The reaction CH4(g) + H* → CH3* + H2(g) (exchange with a surface group; the two bonds swap partners) at a surface C atom at a step's edge on H-covered 4H-SiC(0001) with bilayer steps (2.62 nm² cell) was studied in r2SCAN+rVV10, where its length of the new C-C bond in the product equals 1.56 Å.